Calculated properties

1. gas-phase dissociation W(CO)5(SMe2) → W(CO)5 + Me2S: PBE0-D3(BJ)//ωB97X-D3(BJ) (remark: not checked against measurements) BDE at 0 K 1.66 eV
2. gas-phase dissociation SbCl2(NEt2) → SbCl2 + NEt2: CCSD(T)//ωB97X-D3(BJ) (remark: not checked against measurements) BDE at 0 K 2.48 eV
3. gas-phase dissociation NiH(dmamp) → Ni(dmamp) + H, dmamp: 1-dimethylamino-2-methyl-2-propoxo: PBE0-D3(BJ)//ωB97X-D3(BJ) (remark: not checked against measurements) BDE at 0 K 2.80 eV
4. the gas-phase dissociation Sc(SiMe3)Cl2 → Sc(SiMe3)Cl + Cl: CCSD(T)//ωB97X-D3(BJ) (remark: not checked against measurements) BDE at 0 K 5.36 eV